Relaxed structures from a DFT study of interstitial W at the 90° Shockley partial in Si (Fd-3m)

They can include metastable forms and reference structures, such as a clean host or a free molecule. Learned potentials proposed many of the starting structures, and made any amorphous part.

The defect in the dipole's cell (Si576W), relaxed in r2SCAN:
577
Lattice="18.8433 -18.9121 -0.0004 21.0148 18.9121 -0.0003 0 0 15.3992" pbc="T T T"
Si 16.459 -12.987 0.046
Si 23.084 -12.991 0.044
Si 18.673 -12.2 0.039
Si 25.256 -12.157 0.037
Si 11.931 -9.848 0.031
Si 14.17 -9.047 -0.001
Si 9.704 -5.788 0.047
Si 30.721 5.798 0.042
Si 32.952 6.666 0.048
Si 26.256 9.053 0.002
Si 28.494 9.855 0.032
Si 15.168 12.171 0.033
Si 21.752 12.213 0.039
Si 17.341 13.003 0.041
Si 23.968 12.999 0.047
Si 21.01 -16.151 0.101
Si 16.561 -15.346 0.088
Si 7.474 -6.657 0.052
Si 9.694 -3.372 0.068
Si 31.781 -2.885 0.115
Si 5.067 -2.749 0.108
Si 35.365 2.761 0.099
Si 8.647 2.897 0.128
Si 30.734 3.383 0.059
Si 4.342 3.569 0.101
Si 17.242 15.356 0.095
Si 23.87 15.359 0.092
Si 19.419 16.163 0.099
Si 37.951 -0.391 0.185
Si 2.484 0.404 0.191
Si 35.696 0.406 0.242
Si 4.74 -0.392 0.26
Si 31.363 -0.599 0.481
Si 9.09 0.619 0.533
Si 29.105 -0.603 1.399
Si 11.359 0.629 1.423
Si 15.74 -0.396 1.688
Si 24.707 0.413 1.734
Si 26.429 -3.564 1.823
Si 13.146 -3.474 1.823
Si 19.904 -3.539 1.828
Si 28.644 -2.876 1.809
Si 15.446 -2.742 1.817
Si 22.142 -2.733 1.822
Si 22.437 -0.385 1.764
Si 18.001 0.396 1.751
Si 18.278 2.745 1.81
Si 24.983 2.754 1.824
Si 11.776 2.911 1.783
Si 27.286 3.463 1.833
Si 13.991 3.596 1.802
Si 20.511 3.552 1.82
Si 14.052 5.934 1.842
Si 15.296 -9.836 1.928
Si 21.948 -9.843 1.917
Si 28.519 -9.795 1.865
Si 17.527 -9.053 1.917
Si 24.144 -9.036 1.907
Si 30.738 -6.788 1.86
Si 17.561 -6.69 1.875
Si 24.165 -6.692 1.867
Si 13.083 -5.854 1.878
Si 19.794 -5.899 1.867
Si 26.367 -5.909 1.85
Si 27.345 5.847 1.88
Si 20.625 5.911 1.863
Si 16.257 6.705 1.864
Si 22.858 6.701 1.874
Si 9.685 6.801 1.86
Si 16.28 9.049 1.905
Si 22.895 9.064 1.916
Si 11.904 9.809 1.864
Si 25.127 9.849 1.927
Si 18.476 9.855 1.915
Si 17.7 -16.141 2.02
Si 19.896 -15.348 2.017
Si 13.095 -13.013 1.979
Si 19.788 -12.992 1.97
Si 15.321 -12.207 1.965
Si 21.985 -12.197 1.963
Si 10.814 -9.026 1.958
Si 10.826 -6.621 1.96
Si 32.915 -5.977 1.962
Si 6.317 -5.887 1.982
Si 32.857 -3.644 2.031
Si 6.244 -3.515 2.021
Si 34.988 -2.757 2.029
Si 8.465 -2.649 2.029
Si 31.971 2.665 2.016
Si 5.439 2.769 2.037
Si 34.19 3.528 2.01
Si 7.567 3.661 2.041
Si 7.508 5.993 1.968
Si 29.6 6.624 1.959
Si 29.61 9.03 1.958
Si 18.44 12.209 1.96
Si 25.105 12.219 1.967
Si 20.638 13.004 1.969
Si 20.534 15.36 2.016
Si 22.732 16.152 2.024
Si 1.414 -0.399 2.109
Si 39.023 0.412 2.103
Si 34.633 -0.408 2.19
Si 5.805 0.421 2.21
Si 32.359 0.332 2.345
Si 8.085 -0.311 2.392
Si 12.374 -0.304 3.418
Si 28.085 0.234 3.417
Si 25.81 -0.427 3.618
Si 14.668 0.406 3.59
Si 29.653 -3.75 3.741
Si 16.549 -3.539 3.748
Si 18.809 -2.751 3.745
Si 12.024 -2.646 3.74
Si 19.076 -0.4 3.681
Si 21.329 0.414 3.67
Si 14.998 2.749 3.718
Si 28.457 2.684 3.747
Si 21.6 2.765 3.736
Si 17.22 3.54 3.743
Si 23.857 3.544 3.735
Si 10.773 3.759 3.734
Si 18.638 -9.842 3.847
Si 25.226 -9.823 3.837
Si 20.853 -9.05 3.837
Si 14.17 -9.046 3.849
Si 27.421 -9.045 3.792
Si 14.197 -6.666 3.807
Si 20.883 -6.693 3.797
Si 27.425 -6.724 3.774
Si 29.646 -6.053 3.773
Si 16.451 -5.902 3.794
Si 23.097 -5.893 3.788
Si 23.199 -3.54 3.752
Si 25.417 -2.744 3.759
Si 17.322 5.897 3.784
Si 23.96 5.907 3.793
Si 10.778 6.064 3.773
Si 12.998 6.74 3.771
Si 19.537 6.701 3.794
Si 26.211 6.677 3.791
Si 13.001 9.06 3.791
Si 19.569 9.059 3.835
Si 26.253 9.059 3.846
Si 15.197 9.837 3.834
Si 21.784 9.852 3.847
Si 16.562 -15.347 3.937
Si 16.458 -12.988 3.896
Si 23.084 -12.991 3.894
Si 18.673 -12.202 3.889
Si 25.256 -12.157 3.886
Si 11.932 -9.846 3.882
Si 7.474 -6.657 3.902
Si 9.705 -5.788 3.897
Si 9.695 -3.371 3.918
Si 35.367 2.76 3.948
Si 30.761 3.383 3.924
Si 30.727 5.795 3.894
Si 32.954 6.669 3.899
Si 28.494 9.856 3.881
Si 15.167 12.172 3.882
Si 21.752 12.212 3.888
Si 17.341 13.003 3.89
Si 23.967 12.999 3.898
Si 17.243 15.355 3.944
Si 23.87 15.359 3.942
Si 19.42 16.163 3.948
Si 21.009 -16.151 3.951
Si 31.772 -2.87 3.962
Si 5.066 -2.748 3.959
Si 37.953 -0.391 4.033
Si 2.482 0.403 4.043
Si 8.647 2.897 3.978
Si 4.341 3.568 3.952
Si 4.739 -0.392 4.111
Si 35.7 0.405 4.09
Si 31.32 -0.58 4.315
Si 9.09 0.619 4.382
Si 29.111 -0.647 5.339
Si 11.36 0.629 5.273
Si 15.744 -0.396 5.54
W 27.062 1.138 5.512
Si 28.649 -2.916 5.64
Si 22.379 -0.414 5.586
Si 18.006 0.396 5.602
Si 24.596 0.444 5.589
Si 11.776 2.911 5.633
Si 28.519 -9.795 5.715
Si 30.737 -6.788 5.711
Si 17.554 -6.696 5.725
Si 24.163 -6.696 5.719
Si 13.084 -5.854 5.728
Si 19.785 -5.908 5.716
Si 26.37 -5.93 5.701
Si 19.883 -3.552 5.676
Si 26.439 -3.596 5.668
Si 13.147 -3.473 5.673
Si 22.117 -2.759 5.667
Si 15.448 -2.741 5.668
Si 18.288 2.745 5.664
Si 24.912 2.759 5.668
Si 13.99 3.596 5.651
Si 20.526 3.551 5.674
Si 27.343 3.571 5.667
Si 14.052 5.935 5.691
Si 20.628 5.91 5.715
Si 27.312 5.917 5.736
Si 16.258 6.705 5.713
Si 22.861 6.701 5.726
Si 9.685 6.801 5.71
Si 11.904 9.808 5.714
Si 13.095 -13.015 5.828
Si 19.787 -12.994 5.82
Si 15.321 -12.209 5.816
Si 21.984 -12.199 5.813
Si 15.294 -9.839 5.778
Si 21.946 -9.845 5.768
Si 17.524 -9.057 5.767
Si 10.814 -9.026 5.808
Si 24.142 -9.039 5.758
Si 10.825 -6.621 5.81
Si 32.913 -5.974 5.809
Si 6.317 -5.887 5.832
Si 7.508 5.993 5.818
Si 29.6 6.624 5.807
Si 16.279 9.049 5.754
Si 29.608 9.032 5.808
Si 22.896 9.064 5.766
Si 25.128 9.848 5.778
Si 18.476 9.855 5.765
Si 18.439 12.21 5.809
Si 25.105 12.219 5.816
Si 20.637 13.004 5.819
Si 17.697 -16.142 5.872
Si 19.894 -15.349 5.868
Si 32.855 -3.64 5.873
Si 6.244 -3.514 5.87
Si 34.988 -2.757 5.877
Si 8.465 -2.649 5.879
Si 31.985 2.654 5.869
Si 5.439 2.768 5.887
Si 34.197 3.525 5.863
Si 7.568 3.661 5.89
Si 20.533 15.36 5.866
Si 22.73 16.153 5.874
Si 1.41 -0.399 5.961
Si 34.628 -0.409 6.032
Si 39.017 0.41 5.956
Si 5.806 0.422 6.059
Si 8.086 -0.311 6.242
Si 32.343 0.314 6.186
Si 12.374 -0.303 7.268
Si 28.084 0.226 7.42
Si 14.668 0.406 7.439
Si 19.087 -0.4 7.531
Si 25.702 -0.376 7.49
Si 21.346 0.414 7.536
Si 27.421 -9.051 7.644
Si 20.881 -6.691 7.646
Si 27.424 -6.732 7.63
Si 29.645 -6.063 7.629
Si 16.451 -5.902 7.645
Si 23.095 -5.887 7.637
Si 29.65 -3.761 7.587
Si 16.549 -3.539 7.6
Si 23.197 -3.531 7.595
Si 18.811 -2.751 7.599
Si 25.412 -2.724 7.557
Si 12.025 -2.645 7.59
Si 14.998 2.75 7.567
Si 28.441 2.657 7.572
Si 21.616 2.767 7.597
Si 17.22 3.54 7.591
Si 23.875 3.558 7.617
Si 10.773 3.759 7.584
Si 17.323 5.897 7.633
Si 10.779 6.064 7.623
Si 12.998 6.74 7.621
Si 19.537 6.701 7.644
Si 13.001 9.06 7.641
Si 16.458 -12.989 7.747
Si 23.083 -12.992 7.744
Si 18.672 -12.202 7.739
Si 25.255 -12.159 7.737
Si 11.93 -9.848 7.731
Si 18.638 -9.842 7.697
Si 25.225 -9.826 7.688
Si 14.169 -9.047 7.698
Si 20.852 -9.049 7.687
Si 14.197 -6.667 7.658
Si 9.705 -5.786 7.747
Si 30.754 3.376 7.746
Si 30.722 5.792 7.743
Si 23.963 5.919 7.653
Si 26.21 6.695 7.679
Si 32.951 6.665 7.747
Si 19.569 9.059 7.685
Si 26.252 9.072 7.705
Si 15.197 9.839 7.683
Si 21.784 9.853 7.696
Si 28.495 9.86 7.733
Si 15.165 12.174 7.729
Si 21.752 12.212 7.738
Si 17.34 13.003 7.74
Si 23.968 12.999 7.747
Si 21.008 -16.152 7.801
Si 16.561 -15.348 7.79
Si 7.475 -6.654 7.751
Si 9.696 -3.37 7.768
Si 31.772 -2.887 7.813
Si 5.067 -2.748 7.808
Si 35.366 2.759 7.803
Si 8.648 2.897 7.828
Si 4.341 3.567 7.801
Si 17.241 15.355 7.794
Si 23.87 15.359 7.791
Si 19.417 16.162 7.799
Si 37.943 -0.393 7.886
Si 2.483 0.403 7.892
Si 35.684 0.402 7.943
Si 4.739 -0.392 7.96
Si 31.336 -0.602 8.175
Si 9.091 0.619 8.232
Si 11.361 0.629 9.123
Si 29.108 -0.651 9.234
Si 15.746 -0.396 9.388
Si 24.645 0.429 9.418
Si 26.364 -5.914 9.543
Si 26.416 -3.571 9.5
Si 13.148 -3.473 9.523
Si 19.899 -3.54 9.528
Si 28.646 -2.936 9.497
Si 15.448 -2.741 9.518
Si 22.135 -2.733 9.518
Si 22.399 -0.382 9.465
Si 18.009 0.396 9.451
Si 18.285 2.745 9.514
Si 24.973 2.762 9.529
Si 11.776 2.911 9.483
Si 27.272 3.475 9.494
Si 13.991 3.596 9.501
Si 20.52 3.551 9.524
Si 14.053 5.935 9.542
Si 15.294 -9.838 9.628
Si 21.947 -9.844 9.617
Si 28.52 -9.798 9.567
Si 17.526 -9.055 9.617
Si 24.142 -9.037 9.607
Si 30.739 -6.793 9.564
Si 17.558 -6.691 9.575
Si 24.161 -6.693 9.566
Si 13.084 -5.854 9.578
Si 19.791 -5.9 9.567
Si 20.627 5.911 9.566
Si 27.338 5.858 9.577
Si 16.258 6.705 9.563
Si 22.857 6.707 9.58
Si 9.685 6.799 9.56
Si 16.279 9.049 9.603
Si 22.894 9.069 9.619
Si 11.904 9.805 9.566
Si 18.476 9.855 9.615
Si 25.125 9.855 9.634
Si 17.698 -16.141 9.722
Si 19.895 -15.349 9.718
Si 13.092 -13.016 9.678
Si 19.788 -12.993 9.67
Si 15.319 -12.209 9.665
Si 21.985 -12.198 9.663
Si 10.814 -9.026 9.657
Si 10.826 -6.621 9.659
Si 32.915 -5.978 9.661
Si 6.317 -5.886 9.682
Si 32.854 -3.645 9.728
Si 6.245 -3.513 9.72
Si 34.986 -2.759 9.729
Si 8.466 -2.648 9.729
Si 31.965 2.655 9.715
Si 5.439 2.768 9.737
Si 34.185 3.524 9.713
Si 7.567 3.66 9.74
Si 7.507 5.992 9.668
Si 29.596 6.626 9.654
Si 29.609 9.032 9.657
Si 18.439 12.209 9.659
Si 25.104 12.224 9.669
Si 20.637 13.004 9.669
Si 20.533 15.359 9.715
Si 22.731 16.152 9.724
Si 1.412 -0.4 9.809
Si 39.019 0.41 9.803
Si 34.62 -0.412 9.893
Si 5.806 0.421 9.909
Si 8.086 -0.311 10.091
Si 32.334 0.313 10.055
Si 12.376 -0.304 11.118
Si 28.02 0.324 11.158
Si 25.731 -0.389 11.307
Si 14.672 0.405 11.29
Si 16.551 -3.539 11.449
Si 23.199 -3.529 11.447
Si 18.813 -2.75 11.449
Si 25.418 -2.734 11.427
Si 12.025 -2.645 11.44
Si 19.076 -0.398 11.388
Si 21.327 0.413 11.393
Si 14.998 2.749 11.418
Si 28.396 2.665 11.424
Si 21.606 2.763 11.447
Si 17.22 3.54 11.443
Si 10.773 3.759 11.434
Si 18.639 -9.841 11.547
Si 25.225 -9.824 11.537
Si 14.169 -9.048 11.549
Si 20.853 -9.048 11.537
Si 27.419 -9.045 11.491
Si 14.197 -6.667 11.508
Si 20.883 -6.689 11.496
Si 27.42 -6.723 11.473
Si 29.643 -6.063 11.479
Si 16.452 -5.901 11.495
Si 23.097 -5.885 11.487
Si 29.652 -3.761 11.452
Si 23.868 3.556 11.455
Si 17.322 5.897 11.484
Si 23.968 5.917 11.498
Si 10.778 6.064 11.473
Si 12.997 6.74 11.472
Si 19.537 6.7 11.496
Si 26.225 6.676 11.506
Si 13.001 9.06 11.494
Si 19.569 9.059 11.536
Si 26.255 9.057 11.548
Si 15.197 9.836 11.533
Si 21.784 9.854 11.549
Si 16.559 -15.347 11.639
Si 16.458 -12.987 11.596
Si 23.084 -12.991 11.594
Si 18.673 -12.201 11.589
Si 25.256 -12.158 11.586
Si 11.93 -9.849 11.581
Si 7.474 -6.656 11.601
Si 9.705 -5.787 11.596
Si 9.695 -3.371 11.617
Si 30.732 3.379 11.603
Si 30.719 5.796 11.591
Si 32.95 6.665 11.597
Si 28.494 9.857 11.581
Si 15.168 12.17 11.58
Si 21.752 12.214 11.589
Si 17.341 13.003 11.59
Si 23.967 13 11.6
Si 17.242 15.355 11.644
Si 23.87 15.36 11.643
Si 19.419 16.162 11.648
Si 21.01 -16.152 11.651
Si 31.776 -2.888 11.669
Si 5.067 -2.748 11.658
Si 37.95 -0.392 11.732
Si 2.482 0.403 11.741
Si 35.363 2.76 11.65
Si 8.647 2.897 11.677
Si 4.342 3.568 11.651
Si 4.739 -0.392 11.81
Si 35.695 0.404 11.789
Si 31.331 -0.607 12.058
Si 9.091 0.619 12.081
Si 29.067 -0.617 12.986
Si 11.36 0.628 12.972
Si 15.745 -0.396 13.242
Si 28.647 -2.898 13.345
Si 22.411 -0.383 13.308
Si 18.006 0.396 13.309
Si 24.672 0.41 13.263
Si 11.774 2.91 13.332
Si 13.989 3.595 13.349
Si 28.518 -9.792 13.415
Si 30.736 -6.786 13.418
Si 17.56 -6.69 13.425
Si 24.164 -6.691 13.417
Si 13.085 -5.853 13.428
Si 19.792 -5.899 13.417
Si 26.368 -5.918 13.397
Si 26.43 -3.578 13.36
Si 13.149 -3.473 13.373
Si 19.9 -3.54 13.378
Si 15.45 -2.741 13.368
Si 22.136 -2.733 13.37
Si 18.286 2.746 13.365
Si 24.973 2.755 13.37
Si 27.274 3.488 13.365
Si 20.523 3.551 13.378
Si 14.052 5.933 13.391
Si 20.63 5.91 13.416
Si 27.337 5.866 13.427
Si 16.256 6.705 13.413
Si 22.863 6.702 13.429
Si 9.685 6.803 13.41
Si 11.902 9.81 13.418
Si 13.094 -13.014 13.528
Si 19.788 -12.992 13.52
Si 15.321 -12.207 13.515
Si 21.985 -12.197 13.512
Si 15.295 -9.837 13.478
Si 21.947 -9.843 13.467
Si 17.527 -9.053 13.466
Si 10.814 -9.025 13.507
Si 24.143 -9.035 13.457
Si 10.827 -6.62 13.509
Si 32.916 -5.982 13.511
Si 6.318 -5.888 13.532
Si 7.508 5.993 13.517
Si 29.597 6.629 13.505
Si 16.28 9.049 13.454
Si 29.61 9.033 13.506
Si 22.897 9.065 13.468
Si 25.13 9.845 13.48
Si 18.476 9.856 13.465
Si 18.44 12.21 13.509
Si 25.106 12.217 13.517
Si 20.637 13.005 13.519
Si 17.699 -16.141 13.57
Si 19.895 -15.348 13.567
Si 32.859 -3.651 13.579
Si 6.244 -3.515 13.57
Si 34.988 -2.758 13.578
Si 8.465 -2.649 13.579
Si 31.963 2.663 13.566
Si 5.44 2.769 13.587
Si 34.184 3.527 13.562
Si 7.568 3.661 13.59
Si 20.533 15.361 13.566
Si 22.731 16.153 13.574
Si 1.412 -0.399 13.659
Si 34.634 -0.408 13.736
Si 39.019 0.411 13.653
Si 5.807 0.422 13.759
Si 8.087 -0.311 13.941
Si 32.361 0.327 13.902
Si 12.371 -0.304 14.967
Si 28.047 0.326 14.971
Si 14.664 0.406 15.139
Si 19.089 -0.399 15.239
Si 25.754 -0.387 15.165
Si 21.349 0.408 15.244
Si 27.421 -9.042 15.344
Si 20.885 -6.688 15.346
Si 27.421 -6.72 15.329
Si 29.64 -6.042 15.33
Si 16.453 -5.901 15.345
Si 23.099 -5.884 15.337
Si 29.646 -3.733 15.303
Si 16.553 -3.538 15.3
Si 23.204 -3.527 15.298
Si 18.815 -2.75 15.299
Si 25.425 -2.731 15.281
Si 12.023 -2.646 15.289
Si 14.994 2.749 15.266
Si 28.403 2.663 15.283
Si 21.612 2.76 15.299
Si 17.214 3.541 15.289
Si 23.876 3.546 15.304
Si 10.773 3.759 15.283
Si 17.321 5.898 15.332
Si 23.971 5.909 15.349
Si 10.778 6.065 15.322
Si 12.998 6.738 15.321
Si 19.535 6.702 15.343
Si 13.002 9.058 15.342
Si 18.64 -9.84 15.396
Si 25.226 -9.823 15.387
Si 20.854 -9.047 15.387
Si 14.198 -6.666 15.357
Si 26.228 6.67 15.362
Si 19.569 9.06 15.384
Si 15.197 9.837 15.384
Si 21.784 9.853 15.396
